First-principles data

crystal	case	functional	remark	result
hydroxylated anatase TiO2(001) surface (4.7 terminal OH/nm²)	Si atom (bonded to 3 O and C, and to O of the surface) of intact adsorbed Si(nPr)(OMe)3, coverage 0.78 per nm²	r2SCAN ΔSCF on r2SCAN+rVV10 geometries	not checked against measurements; the real surface's full reconstruction is left out	core-level Si 2p3/2 binding-energy shift (relative to Si bonded to 3 O and C in gaseous Si(nPr)(OMe)3) 0.28 eV; initial-state part of the Si 2p3/2 shift (relative to Si bonded to 3 O and C in gaseous Si(nPr)(OMe)3) 1.76 eV; final-state (screening) part of the Si 2p3/2 shift (relative to Si bonded to 3 O and C in gaseous Si(nPr)(OMe)3) -1.48 eV
Ru(0001) slab with H adatoms in threefold fcc sites at full monolayer coverage	Si atom (bonded to H and N, and to 3 Ru of the surface) of intact adsorbed SiH3(NMe2), coverage 0.99 per nm²	RPBE ΔSCF on r2SCAN+rVV10 geometries	not checked against measurements	core-level Si 2p3/2 binding-energy shift (relative to Si bonded to 3 H and N in gaseous SiH3(NMe2), after adding the adsorbate-free surface's work function) -1.36 eV